First-principles data

crystal; symmetry; functional; result; observed
CsLi2PuBr6; R3, rhombohedral; DFT-HSE06; calculated energy gap 3.35 eV; -
Zr2FePtBi2; I-42d, tetragonal; DFT-r2SCAN; bulk modulus K 131 GPa; -
PbThCl14; P1; r2SCAN+rVV10; "distance to the convex hull 108 meV atom⁻¹; atomisation energy per atom 2.82 eV per atom; density 3.34 g/cc; ΔEf with SOC -1.066 eV per atom"; -
C14H14B2CuN2O8S4; P-1, triclinic; r2SCAN+rVV10; "EFG Vzz (N) 1.83 ×10²¹ V/m²; asymmetry parameter of the electric field gradient at N 0.68; abs(CQ) for N 0.905 MHz; max. NQR freq. (N) 0.832 MHz; EFG Vzz (Cu) -3.15 ×10²¹ V/m²; asymmetry parameter of the electric field gradient at Cu 0.61"; -
Ba2SnSe3F2; Pnma, orthorhombic; DFT-HSE06; calculated energy gap 2.78 eV; Ba2SnSe3F2 (orthorhombic): band gap 2.49 eV
FeZr(PO4)3; Pna2_1, orthorhombic; DFT-HSE06; calculated energy gap 0.81 eV; -
LaFeGa; C2/m, monoclinic; DFT-r2SCAN; "site-projected magnetic moment of La -0.13 Bohr magnetons; site-projected magnetic moment of Fe 2.30 Bohr magnetons; site-projected magnetic moment of Ga -0.05 Bohr magnetons"; -
Rh2IrInB; P4/mmm; DFT-r2SCAN; "plasma frequency 3.55 eV; root-mean-square Fermi velocity 3.32 ×10⁵ m/s; λ × ρ0 13.5 ×10⁻¹⁶ Ω m²; ħω_p,min 3.44 eV; maximum plasma energy ħω_p 3.77 eV; ρλ along the most favorable axis 12.6 ×10⁻¹⁶ Ω m²"; -
Ag2Cr2SiS6; C2/m, monoclinic; DFT-r2SCAN; ΔE to next VB (same spin) 0.13 eV; -
Bi2Se2S; Pnma, orthorhombic; DFT-r2SCAN; r2SCAN band gap without spin-orbit coupling 1.29 eV; -
K3Ce3TiS8; R-3m, rhombohedral; r2SCAN+rVV10; "average atomic basin volume of potassium from Bader analysis 21.4 Å3; average atomic basin volume of cerium from Bader analysis 20.5 Å3; average atomic basin volume of titanium from Bader analysis 9.5 Å3; average atomic basin volume of sulfur from Bader analysis 33.4 Å3"; -
Heusler Cu2TiIn; Fm-3m; DFT-r2SCAN; "plasma frequency 4.53 eV; root-mean-square Fermi velocity 5.14 ×10⁵ m/s; λ × ρ0 12.4 ×10⁻¹⁶ Ω m²"; -